DFT results

Formula  Symmetry  System  Theory  Remark  Result
Li1 Se1 Te1 Y1  #160  -  SevenNet-0 (machine-learned potential)  -  V/N 25.9 Å^3/atom
Ga3 Ge2 O14 Sb1 Sr3  #150  under biaxial strain of +1.5% in the (0001) plane  r2SCAN+D3(BJ)  without LO-TO splitting  highest phonon wavenumber at q = 0 (without LO–TO splitting) 828 cm^-1
Bi1 Ge1 Se3  #148  -  optPBE-vdW  -  calculated electronic band gap 0.33 eV
Ga5AlN6  P3m1  -  DFT-PBEsol  -  V/N 11.2 Å^3/atom